Simulation summary

| Formula | Symmetry | System | Functional | Remark | Result |
|---|---|---|---|---|---|
| Si on Hf's site in a stack of orthorhombic Hf0.5Zr0.5O2 between W(001) electrodes | - | 1.0 Å from the electrode's outer plane at interface 1, at a site bonded to 6 O, 7.5×10¹³ per cm² | HSE06 hybrid DFT | one site in one model; the defect moves or rebonds away from this site | number of electrons donated to the metal gate by the defect, Bader partitioning -2.03; Bader effective charge of the Si atom (negative = electrons gained) -0.70 e |
| reaction Mo(PhEt)2* → Mo(cyclo[C(CHCH3)CHCHCHCHCH])(PhEt)* + H* on Mo(110) precovered with 4.6 O per nm² | - | 1.75 nm² cell, PhEt: ethylbenzene | rev-vdW-DF2 | - | d(C–H) at the transition state for the bond being cleaved 1.50 Å; abs(ν_imag) at the TS, rigid slab 838 cm-1; total net Bader charge of the adsorbed species in the TS geometry -0.66 e; ZPE correction to Ea,fwd -0.15 eV |
| the first transition state in the aqueous cleavage of the Si-O bond of Si(CH3)(OH)2-OSiH3 (a cluster model of a low-k organosilicate) by HF | - | 3 further explicit waters, etchant at 1 mol/L, associative path; at this point: Si-F forms and H transfer | B3LYP-D4/C-PCM | - | Si–O distance to the leaving group 1.698 Å; imaginary-mode frequency νi (magnitude) 166 cm-1; forming Si–F bond distance 2.156 Å; angle between the incoming and leaving groups at the reaction center 173 ° |
| Ta in place of Hf at the 180° domain wall on (010) in polar orthorhombic (Pca21) Hf0.5Zr0.5O2 | - | with the tetragonal pattern kept and the polar layers in register, cations ordered in planes that alternate along c, charge +1, defect at (0, 0, 0) of the non-polar parent's cell, one defect per 53 Å² of wall | PBEsol on r²SCAN+rVV10 geometries | not checked against measurements; uncorrected for its images' field, which can attract the wall | energy of attraction between the defect and the domain wall (negative if they repel) 0.185 eV; absolute difference in defect energy between the two domains 0.000 eV |
| atomic Cl adlayer on N/Ti-terminated TiN(100) | - | slab cell with a surface area of 1.07 nm² | optB88-vdW//rev-vdW-DF2 | not checked against measurements; a forced packing, past saturation | average formation energy per adsorbate at a coverage of 13.0 nm⁻², relative to gas-phase Cl2 -1.32 eV; average formation energy per adsorbate at a coverage of 14.9 nm⁻², relative to gas-phase Cl2 -0.76 eV |
| gas-phase dissociative ionization e⁻ + HfCpH2 → HfH2 + Cp⁺ + 2 e⁻ | - | - | CCSD(T)//ωB97X-D3(BJ) | not checked against measurements | thermochemical threshold at 0 K 13.19 eV |
| fragmentation of gaseous SeCl(NH2) into SeCl and NH2⁻ upon electron capture | - | - | PBE0-D3(BJ)//ωB97X-D3(BJ) | not checked against measurements | thermochemical threshold at 0 K 2.04 eV |
| CHCHCHCHC* → CCHCHCHC* + H* on the Si-terminated (10-11) surface of hexagonal MoSi2 | - | - | harmonic transition-state theory on rev-vdW-DF2 | this method missed its lab check on barriers | log10 of the forward rate constant in s⁻¹ at 200 °C -4.4; log10 of the forward rate constant in s⁻¹ at 300 °C -1.2; log10 of the forward rate constant in s⁻¹ at 400 °C 1.0; base-10 logarithm of the per-site reverse rate constant in s⁻¹ at 300 °C and unit coverages -0.1 |
| tetragonal (P42/nmc) HfO2 with Ce on 6.25% of the cation sites | - | clamped to the polar phase's (111) plane at +1% biaxial strain, in its own lowest orientation, one quasi-random Hf30Ce2O64 cell | r²SCAN+rVV10 | the tetragonal cell is distorted, and is tetragonal only on average | effective coordination number (ECN) of Ce 7.5; average bond distance of Ce to its bonded neighbors 2.298 Å; effective coordination number (ECN) of Hf 6.4; average bond distance of Hf to its bonded neighbors 2.126 Å; effective coordination number (ECN) of O 3.2; average bond distance of O to its bonded neighbors 2.135 Å |
| OH-terminated amorphous Al2O3 (7.2 OH nm⁻²) | - | reaction Mo(cht)(CO)3 → Mo(cht)(CO)2* + CO (Mo(cht)(CO)3 = tricarbonyl(cycloheptatriene)molybdenum) at a full inhibitor layer of acetic acid (bound by AcOH + OH* → C2H3O2* + H2O; 5.4 per nm²), in-plane cell area 1.11 nm² | r²SCAN+rVV10 | not checked against measurements; a surface atom is drawn up, over an unknown barrier; from a constrained structure, not a true saddle; one patch of a glass that a learned potential made; the reference layer relaxed to a lower form; the slab has a lower form | ETS relative to the separated reactants 2.98 eV; reaction barrier from the adsorbed state 3.71 eV; shift of the transition-state energy by the inhibitor, inhibited less uninhibited surface, each at its best site 2.78 eV |
| B1 MgO | - | C(O), q = -2, defect density 1×10²⁰ cm⁻³, without phonon-carrier scattering | HSE06 (partly with r²SCAN force constants) + T-matrix and Boltzmann transport | the same calculation in r2SCAN missed its lab check on dopants that give free carriers; the defect's scattering is probably a little low | κ_lat(200 K) 72.5 W/(m K); κ_lat(400 K) 34.6 W/(m K); κ_lat(600 K) 22.3 W/(m K) |
| a-SiO2 after densification | - | one Ar atom, energetically preferred site in one glass model, centered 2.77 Å from the nearest atom of the unperturbed network, closest approach Ar–O at 2.89 Å | rev-vdW-DF2 on r²SCAN+rVV10 geometries | not checked against measurements; the glass is a bond-switching model | solution energy (relative to the free gas, negative if bound) 0.12 eV |
| AlN | P63mc | ordered alloy with P on 1 of 8 N sites, wurtzite structure, neutral Al8N7P cell of symmetry P3m1, in shear on (10-10) along [-12-10], other stresses relaxed | r2SCAN meta-GGA | - | interatomic distance of the most elongated Al-N neighbor pair at 17.5% applied shear strain 2.033 Å; interatomic distance of the most elongated Al-N neighbor pair at 21% applied shear strain 2.073 Å |
| H-terminated Si0.5Ge0.5(100)-(2×1) (one H per dimer atom) | - | reaction Ge-H* + BCl3 → Ge-Cl* + BHCl2, A = 1.22 nm², P = 10 Pa | transition-state theory on rev-vdW-DF2//r²SCAN+rVV10 | this method missed its lab check on sticking probabilities; one random arrangement of the alloy | kB T² d ln k/dT for the reaction from the adsorbed state at 250 °C 0.40 eV; base-10 logarithm of the unimolecular rate constant from the adsorbed state in s⁻¹ at 250 °C 7.8; log10 of the backward rate constant (s⁻¹) at 250 °C 8.1; log10 of the reactive sticking coefficient at 250 °C -5.9 |
| N adsorbed on Ni/Si-terminated NiSi(111) | - | axes b < a < c, the most weakly bound atom of an adsorbed layer of 5.2 N atoms/nm² (4 per cell), with the others left on the surface, most stable site | rev-vdW-DF2 | the layer reconstructs the surface, and other reconstructions may be lower | ν_min(N) (lowest of 3 modes, fixed host) 506 cm-1; ν_mid(N) (middle of 3 modes, fixed host) 559 cm-1; frequency ν of the stiffest of the three localized N modes with the host held fixed 606 cm-1 |
| amorphous InGaZnO4 quenched at 270 K/ps | - | Zn atom (bonded to 4 O; 4.00 Å from the defect) at an O vacancy holding one H (charge -1; as H on metal; the missing O was bonded to 1 In, 1 Ga and 2 Zn; nearest metals Ga at 1.9 Å, Zn at 2.4 Å, Zn at 2.5 Å, In at 2.9 Å and Ga at 3.4 Å) | LAK on r²SCAN geometries | such values missed their lab check; a learned potential made the glass; it may ionize in a larger cell; metals trap two of the electrons, and in HSE06 such forms are almost never as stable as charge +1 | zinc-67 quadrupolar coupling C_Q -27.8 MHz |
| gas-phase dissociation Mo(vinyl)F5⁺ (rearranged) → Mo(vinyl)F4 + F⁺ | - | - | ωB97M-V//ωB97X-D3(BJ) | not checked against measurements | E_diss at 0 K 12.26 eV |
| Pt_2 adsorbed on pristine β-Mo2N(001) | - | most stable three-dimensional or standing geometry | DFT (PBEsol) | - | shortest Pt-Pt distance in the cluster 2.33 Å; nearest-neighbor distance to a surface Mo atom 2.64 Å; total Bader charge of the cluster -0.95 e; Hirshfeld-partitioned net spin moment on the supported cluster 0.0 μ_B; adhesion energy relative to the free cluster frozen in its supported geometry (positive = bound) 5.93 eV |
| amorphous In-Ga-Zn oxide (In:Ga:Zn = 1:1:2) | - | O atom (neighbours Ga at 1.86 Å (which has 4 O), Zn at 1.93 Å (4 O), Zn at 1.98 Å (4 O), Zn at 2.27 Å (4 O); 2.73 Å from the defect) at an O vacancy (charge 0; the missing O was bonded to 1 Ga and 2 Zn; nearest metals Ga at 1.5 Å, Zn at 1.6 Å, Zn at 1.7 Å, Zn at 3.2 Å and Ga at 3.3 Å), 1 eV broadening, energy scale calibrated to ZnO's measured peak | LAK with a full core hole on r²SCAN geometries | such values missed their lab check; a learned potential made the glass | oxygen K-edge photoabsorption onset (defined by σ reaching 0.25 Mb) 532.55 eV; O K-edge absorption centroid position in the 528–548 eV window 538.45 eV; oxygen K-edge absorption peak energy (1st of 2 peaks) 534.7 eV; photon energy of O K-edge absorption peak 2 of 2 544.4 eV |
| single Cr atom on freestanding pristine monolayer NbS2 in the 1H phase | - | at the saddle point for penetration through the sheet | rev-vdW-DF2 | the spin state depends on the k-mesh | Hirshfeld moment on Cr 0.27 μ_B; net magnetic moment (spin) 0.28 μ_B |
| m-phase HfO2 (P21/c) containing lanthanum at 6.25% and tantalum at 6.25% of all cations | - | polar-phase (001) in-plane lattice, ε∥ = +2%, this phase in its lowest-energy epitaxial orientation, single quasirandom Hf28La2Ta2O64 supercell | r²SCAN+rVV10 | not checked against measurements | shortest axis of the pseudocubic unit cell 5.147 Å; intermediate edge length of the pseudocubic cell 5.159 Å; maximum pseudocubic lattice parameter 5.360 Å |
| reaction [Ca(NH3)(OH)(H2O)4]⁺ (octahedral, singlet) → [Ca(NH3)(OH)(H2O)3]⁺ (trigonal bipyramidal, singlet) in water | - | balanced with H2O(l) | PBE0-D3(BJ)/SMD//B3LYP-D4 with no outer waters | not checked against measurements | standard free energy change ΔG° at 25 °C 13.3 kJ/mol |
| CCCHCO(ads) → CHCC(ads) + CO(ads) on Ru(10-11) | - | - | harmonic transition-state theory on RPBE//rev-vdW-DF2 | - | log10 of the forward rate constant in s⁻¹ at 200 °C 11.2; log10 of the forward rate constant in s⁻¹ at 300 °C 11.7; log10 of the forward rate constant in s⁻¹ at 400 °C 12.0; base-10 logarithm of the per-site reverse rate constant in s⁻¹ at 300 °C and unit coverages 2.3 |
| surface reaction CH3NCH* → CH3N* + CH* on the Si termination of TiSi(210) indexed with b < c < a | - | - | rev-vdW-DF2 | not checked against measurements | energy of reaction with all species adsorbed separately -0.82 eV |